Calculated properties

Q: What does HSE06@PBE give for Lu3C2I (P-3m1, no. 164)?
A: The theoretical minimum direct energy gap is 1.219 eV.